Simulation summary

Pb on Hf's site in monoclinic HfO2 in P21/c (charge -1, spin 1/2, about C1 symmetry, nucleus: O with 2 Hf at 2.02 to 2.04 Å and 1 Pb at 2.29 Å, 2.29 Å from the atom with the most spin) was studied in DD-PBE0 on HSE06 geometries (remark: this charge is never the stable one), where its isotropic ¹⁷O hyperfine coupling a equals -22.9 MHz, its axial ¹⁷O hyperfine coupling b (A∥ = a + 2b) equals -10.2 MHz, its quadrupole coupling eQVzz/h of ¹⁷O equals 1.24 MHz and its net spin on the atom (in its Voronoi cell) equals 0.062 electrons. Within HSE06 on r²SCAN geometries, an O atom (bonded to 2 In and 1 Ga; 2.73 Å from the defect) at an O vacancy holding two H (charge 0; as two H on metals; the missing O was bonded to 2 In and 2 Ga; nearest metals Ga at 1.6 Å, Ga at 1.9 Å, In at 2.9 Å, In at 3.4 Å and In at 3.5 Å) in amorphous In-Ga-Zn oxide (In:Ga:Zn = 3:2:1) (remark: such values missed their lab check; a learned potential made the glass; includes a lasting rearrangement of the glass) is found to have a quadrupole coupling C_Q of ¹⁷O of 6.51 MHz. octafluorocyclobutane adsorbed on bare Cu(100) (adsorbed without dissociation, 0.99/nm²) was studied in r²SCAN+rVV10, where its deformation energy of the surface equals 0.00 eV, its deformation energy of the adsorbate equals 0.01 eV, its interaction energy of the deformed adsorbate and surface equals -0.41 eV and its nonlocal dispersion term of the adsorption energy equals -0.31 eV. A free-standing 0.69 nm thick (100) film of NbAs in I41md (4 atomic layers, with 2.4 N atoms/nm² adsorbed in an ordered layer on the top face, 300 K, current along [001]) was studied in RPBE on rescaled r²SCAN geometries (remark: not checked against measurements; functionals differ widely on its moments), where its ballistic conductance per width (Fermi level shifted by -0.2 eV) equals 1.25 G₀/nm, its ballistic conductance per width (Fermi level shifted by -0.1 eV) equals 0.974 G₀/nm, its ballistic conductance per width (Fermi level shifted by +0.1 eV) equals 0.796 G₀/nm and its ballistic conductance per width (Fermi level shifted by +0.2 eV) equals 1.27 G₀/nm. Within LAK on r²SCAN geometries, a Ga atom (bonded to 4 O and 1 H; to 4 O without the defect; 1.89 Å from the defect) at interstitial H (charge -1; as H on metal; nearest metals Zn at 1.7 Å, Ga at 1.9 Å, Ga at 2.8 Å, In at 2.8 Å and Zn at 2.9 Å) in a-InGaZnO (In:Ga:Zn = 1:3:6) (remark: such values missed their lab check; a learned potential made the glass; usually not the lowest form at this charge) is found to have a quadrupole coupling C_Q of ⁷¹Ga of 17.4 MHz. Within rev-vdW-DF2, the TS geometry for migration of atomic boron into the PtSi(011) surface terminated by Si (b < a < c setting, 1.3 B/nm², between the most stable site within 2.37 Å of the surface and that 2.37–4.73 Å deep) is found to have a largest displacement of a host atom of 0.72 Å and a strain energy of the host lattice of 2.16 eV. Within r²SCAN, a Zn atom (neighbours O at 1.85, 1.87 and 1.96 Å; nearest metal Zn at 2.94 Å; 2.37 Å from the defect) at an O vacancy (charge +2; the missing O was bonded to 4 Zn; nearest metals Zn at 1.9 Å, Zn at 2.2 Å, Zn at 2.4 Å, Zn at 2.7 Å and Zn at 2.9 Å) in amorphous In-Ga-Zn oxide (In:Ga:Zn = 1:1:2) (remark: not checked against measurements; a learned potential made the glass; without the cell's charged background, about 0.2 eV higher per unit of positive charge; with the core hole its sign may differ) is found to have an initial-state Zn 1s binding-energy shift (relative to its element's mean in the defect-free film) of 0.72 eV and an initial-state Zn 1s binding-energy shift (relative to the same atom without the defect) of 0.81 eV. A C atom (in CH3; bonded to 3 H, and to C of the surface) of reacted AlMe2Cl (split into CH3AlCl (on O) and C2H6 (with CH3 from the slab, with no bond to the surface)) on α-cristobalite SiO2(101) surface with 4.9 OCH3 groups per nm² (coverage 0.61 × 10¹⁴ cm⁻²) was studied in r²SCAN ΔSCF on r²SCAN+rVV10 geometries (remark: its lab check passed, but had no case like this; other products may be lower), where its core-level C 1s binding energy (from the vacuum level of the adsorbate-free surface, calibrated to one measured line) equals 289.00 eV. Within HSE, a defect pair of interstitial oxygen and zirconium on the lanthanum site in hexagonal La2O3 in P-3m1 (charge +2, spin 1/2, about C1 symmetry, nucleus: La with 7 O at 2.34 to 2.74 Å, 4.76 Å from the atom with the most spin) is found to have a net spin on the atom (in its Voronoi cell) of 0.002 electrons and a net p spin on the atom (in its PAW sphere) of 0.001 electrons. Within r²SCAN+rVV10//rev-vdW-DF2, the reaction Rh(acac)(cod)* → Rh(cyclo[CCH2CH2CHCHCH2CH2CH])(acac)* + H* on Rh(211) precovered with 11.2 H per nm² (1.78 nm² cell, acac: acetylacetonate, cod: 1,5-cyclooctadiene) (remark: the same calculation in rev-vdW-DF2 missed its lab check on clean surfaces' barriers; the clean surface was searched harder than the layer; the slab's lower magnetic state isn't used; it binds differently on the clean surface) is found to have an energy of the transition state less that on the clean surface, both relative to the gas of 1.18 eV. Within PBEsol on HSE06 geometries, a defect pair of a vacancy on the gallium sublattice and silicon on the gallium site in 3C-GaP (charge +1, spin 3/2, about Cs symmetry, nucleus: P with 3 Ga at 2.35 to 2.36 Å, with the most spin) (remark: the ground state is unsure; not a gapped ground state in this method; the isotropic part lacks core polarization; in a test radical the isotropic part was over 25% off the all-electron value) is found to have an isotropic ³¹P hyperfine coupling a of 86.6 MHz and an axial ³¹P hyperfine coupling b (A∥ = a + 2b) of 53.4 MHz. Si2Cl6 adsorbed on I-precovered (5.2 nm⁻²) Si-terminated TaSi2(10-12) (in-plane cell area 1.53 nm²) was studied in rev-vdW-DF2, where its net Bader charge on the adsorbate equals -0.04 e, its work function change on adsorption equals -0.11 eV and its highest harmonic wavenumber of the adsorbate equals 592 cm-1.